DFT results

CoPd₃Si₄ (space group #6), gallium on the silicon site (site 4 of 4), 1 in 16 by r²SCAN → lattice constant a 5.516 Å, lattice parameter b 3.317 Å, unit-cell parameter c 6.094 Å, avg. dopant–NN distance (8 neighbors) 2.576 Å, volumetric strain based on volume per atom 0.316 %
CoAlGe (space group #129), silicon on the germanium site, 1 in 8 by r²SCAN → lattice constant a 3.911 Å, unit-cell parameter c 5.474 Å, avg. dopant–NN distance (10 neighbors) 2.581 Å, volumetric strain based on volume per atom -0.770 %